With HISS, we obtain for CoAu$_{7}$ (Fm$\bar{3}$m, cubic) (remark: not the ground state) a lowest optical phonon at the zone centre (negative if imaginary) of 50.13 cm⁻¹.
Calculations on YTi2InC (P4/mmm) with HSE06 hybrid DFT yield an elastic constant C33 of 269.7 GPa, an elastic constant C44 of 70.50 GPa, a Poisson's ratio (Hill average) of 0.210, a longitudinal speed of sound in a polycrystal of 6.516 km/s, a transverse speed of sound in a polycrystal of 3.947 km/s and an elastic Debye temperature of 498.9 K.
With r2SCAN meta-GGA, we obtain for PbCdSSe (P3m1) (on the lattice of PbHgSSe) a calculated band gap of 1.67 eV.
With r²SCAN0, we obtain for RbCdYCl6 (P312) a calculated band gap of 6.80 eV.